DFT results

## WSeTe (P-3m1, no. 164), sheet, layer count 2
HSE06@PBE results
calculated smallest direct gap: 1.799 eV

## ThOs2Si2 (I4/mmm, no. 139)
PET-OMat-S (machine-learned potential) results
volume: 17.6 Å³/atom

## Cu3TaTe2Se2 (Cmm2)
PET-OMat-S+D3(BJ) (machine-learned potential) results
energy of formation: -0.29 eV/atom

## Ta2Ga3 (P4/m)
PET-MAD-S 1.6 (machine-learned potential) results
volume: 16.0 Å³/atom

## InGa5As6 (Cm), Fe substituting for Ga (site 4 of 5), 20% Fe
DFT-r2SCAN results
remark: doubtful: the moment doesn't fit the electron count, so bands are partly filled on this k-mesh
net spin moment of the cell: 4.018 μB
largest spin moment on one atom: 3.370 μB

## orthorhombic PtSi (001) surface (Pnma, no. 62), film thickness 5.9 Å
DFT-PBEsol results
surface energy: 1.70 J/m2

## CoNiCu (100) surface (I4mm, no. 107), film thickness 6.2 Å
DFT-r2SCAN results
net moment: 0.90 μB/atom

## InAs (Pa-3)
DFT-PBE results
energy of formation: -0.14 eV/atom
measured: InAs (zincblende, F-43m): formation enthalpy -57.7 kJ/mol (300 K)